{"formula": "PbSnTi6", "sg": "F4132", "xc": "r²SCAN+SOC", "density of states within about 0.4 eV of the Fermi energy [states/eV per atom]": 1.311}
{"formula": "cobalt phosphoselenide", "sg": "Pca21", "case": "(010) slab, 11.1 Å slab", "xc": "TM", "remark": "doubtful: it includes the strain energy of another functional's geometry", "surface formation energy [J/m²]": 1.05}
{"formula": "Pd7ScAs2", "sg": "I4/mmm", "xc": "HSE06 hybrid DFT", "computed energy gap [eV]": 0.00}
{"formula": "orthorhombic barium silicide", "case": "fluorine-for-silicon substitution (site 2 of 3), site fraction 1/16", "xc": "r2SCAN meta-GGA", "net spin magnetization integrated over the cell [μ_B]": 1, "maximum spin magnetic moment on a single atom [μ_B]": 0.166}
{"formula": "CoPbO6At", "sg": "P312", "case": "neutral H interstitial, 27-atom cell", "xc": "DFT (PBEsol)", "remark": "doubtful: the cell isn't fully relaxed", "net spin magnetization integrated over the cell [μ_B]": 0.907, "maximum spin magnetic moment on a single atom [μ_B]": 0.517}
{"formula": "Y2NiAl4Si2", "sg": "I4/mmm", "xc": "vdW-DF-C09", "density of states within about 0.4 eV of the Fermi energy [states/eV per atom]": 0.330}
{"formula": "SnPd2Sc2", "sg": "P4/mbm", "case": "(100) slab, 7.5 Å slab", "xc": "HSE06 hybrid DFT", "remark": "doubtful: it includes the strain energy of another functional's geometry", "surface formation energy [J/m²]": 1.41}
{"formula": "Pd2InO4", "sg": "I41/a", "case": "neutral H interstitial, 28-atom cell", "xc": "DFT (PBEsol)", "density of states within about 0.4 eV of the Fermi energy [states/eV per atom]": 0.220}
{"formula": "MgPtIn", "sg": "I4mm", "case": "(100) surface, 12.1 Å film", "xc": "DFT-LDA", "remark": "doubtful: it includes the strain energy of another functional's geometry", "surface formation energy [J/m²]": 1.37}
{"formula": "TiCuTlTe3", "sg": "P21/m", "case": "(010) slab, 7.8 Å slab", "xc": "HSEsol", "remark": "doubtful: this k-mesh is coarse for a metal", "electron affinity (EA) [eV]": 4.06}
{"formula": "PbSnSr2H12", "sg": "R-3", "xc": "WC", "density of states within about 0.4 eV of the Fermi energy [states/eV per atom]": 0.087}
{"formula": "RbNbCl6", "sg": "R-3", "case": "(11-20) surface, 14.1 Å film", "xc": "DFT-LDA", "computed Eg (direct) [eV]": 2.164}
{"formula": "Mg3RhCu2", "sg": "P4/mmm", "xc": "PET-OMAD-S (machine-learned potential)", "formation energy per atom [eV/atom]": -0.20}
{"formula": "Ti8CN4", "sg": "P-4m2", "case": "niobium-for-titanium substitution (site 4 of 4), site fraction 1/16", "xc": "r2SCAN meta-GGA", "a-axis length [Å]": 4.208, "unit-cell parameter c [Å]": 8.623, "average distance from the impurity site to the 3 nearest atoms [Å]": 2.167, "change in cell volume per atom [%]": 0.510}
{"formula": "InAgTi", "sg": "P63/mmc", "case": "(11-20) slab, 7.0 Å slab", "xc": "HSE12s", "computed energy gap [eV]": 0.00}
{"formula": "TiTa5C3", "sg": "R3", "case": "Nb substituting for Ta (site 2 of 3), 1 in 20", "xc": "r2SCAN meta-GGA", "density of states within about 0.4 eV of the Fermi energy [states/eV per atom]": 0.433}